First-principles data

| formula | case | method | remark | result |
|---|---|---|---|---|
| amorphous In-Ga-Zn-O (In:Ga:Zn = 10:1:1) | In atom (bonded to 6 O; 3.70 Å from the defect) at interstitial H (charge -1; as a hydroxyl; nearest metals Zn at 2.5 Å, In at 2.6 Å, In at 2.8 Å, In at 2.9 Å and In at 3.3 Å) | LAK on r2SCAN geometries | such values missed their lab check, which had only other elements; a learned potential made the glass; it may ionize in a larger cell; metals trap two of the electrons, and in HSE06 such forms are almost never as stable as charge +1 | ¹¹⁵In NQCC (C_Q) -138 MHz |
| indium zinc oxide (amorphous, 5 In per 1 Zn) | In atom (bonded to 6 O; to 5 O without the defect; 3.50 Å from the defect) at interstitial H (charge -1; as a hydroxyl; nearest metals Zn at 2.2 Å, In at 2.4 Å, In at 2.5 Å, In at 2.7 Å and In at 3.1 Å) | r2SCAN meta-GGA | such values missed their lab check, which had only other elements; a learned potential made the glass; the structure isn't a minimum in HSE06; it may ionize in a larger cell; metals trap two of the electrons, and in HSE06 such forms are almost never as stable as charge +1; includes a lasting rearrangement of the glass | ¹¹⁵In NQCC (C_Q) -251 MHz; asymmetry ηQ of the quadrupole coupling tensor 0.81 |
| amorphous In-Ga-Zn oxide (In:Ga:Zn = 3:1:1) | In atom (bonded to 6 O; to 5 O without the defect; 3.12 Å from the defect) at an O vacancy holding two H (charge +2; as one H on metal and a hydroxyl; the missing O was bonded to 4 In; nearest metals In at 2.1 Å, In at 2.5 Å, In at 2.6 Å, In at 3.1 Å and In at 3.7 Å) | HSE06 on r2SCAN geometries | such values missed their lab check, which had only other elements; a learned potential made the glass | ¹¹⁵In NQCC (C_Q) -288 MHz |
| indium zinc oxide (amorphous, 2 In per 1 Zn) | In atom (bonded to 6 O; 3.47 Å from the defect) at interstitial H (charge -1; as a hydroxyl; nearest metals Zn at 2.3 Å, In at 2.5 Å, In at 2.7 Å, In at 2.8 Å and In at 2.9 Å) | r2SCAN meta-GGA | such values missed their lab check, which had only other elements; a learned potential made the glass; it may ionize in a larger cell; metals trap two of the electrons, and in HSE06 such forms are almost never as stable as charge +1 | ¹¹⁵In NQCC (C_Q) 189 MHz; asymmetry ηQ of the quadrupole coupling tensor 0.51 |
| indium gallium oxide (amorphous, 2 In per 1 Ga) | In atom (bonded to 6 O at 2.12 to 2.33 Å), pristine structure from quench run 4 | HSE06 on r2SCAN geometries | such values missed their lab check, which had only other elements; a learned potential made the glass | ¹¹⁵In NQCC (C_Q) -139 MHz |
| indium gallium oxide (amorphous, 1 In per 1 Ga) | In atom (bonded to 5 O; 3.58 Å from the defect) at interstitial H (charge +1; as a hydroxyl; nearest metals Ga at 2.5 Å, In at 2.7 Å, In at 2.7 Å, Ga at 2.8 Å and In at 3.1 Å) | r2SCAN meta-GGA | such values missed their lab check, which had only other elements; a learned potential made the glass | ¹¹⁵In NQCC (C_Q) 312 MHz; asymmetry ηQ of the quadrupole coupling tensor 0.45 |